formula & space group & system & theory & cell volume per atom [Å³ per atom] \\
\hline
InCu$_{2}$Sn$_{4}$ & R-3m & (11-20) biaxial strain, ε = -1% & DFT (PBEsol) & 22.3 \\
half-Heusler ZrNiGe & F-43m & (001) biaxial strain, ε = -1.5% & HSE06 hybrid DFT & 16.3 \\